Simulation summary

theta-Al2O3 [C2/m], N on O's site next to a vacancy of Al, charge +3, spin 1/2, on the Al site with 4 O at a mean 1.77 Å and the O site with 3 Al at a mean 1.83 Å, about Cs symmetry, nucleus: Al with 6 O at 1.82 to 2.17 Å, 3.08 Å from the atom with the most spin
functional: DD-PBE0 on HSE06 geometries
²⁷Al quadrupolar coupling constant: 4.67 MHz
integrated spin magnetization in the atom's Voronoi volume: 0.003 electrons

wurtzite AlN [P63mc], S on N's site next to S on N's site, charge -1, spin 1/2, about Cs symmetry, nucleus: Al with 3 N at 1.89 to 1.90 Å and 1 S at 2.25 Å, with the most spin
functional: PBEsol on HSE06 geometries
²⁷Al quadrupolar coupling constant: 2.52 MHz
integrated spin magnetization in the atom's Voronoi volume: 0.254 electrons